DFT results

With HSE06, we obtain for Ag6Cu3AlIn2 (#12) (remark: doubtful: it includes the strain energy of another functional's geometry) an energy relative to the composition-weighted average of Ag2CuAl and Ag2CuIn in their P4/mmm forms of 5.640 meV atom⁻¹.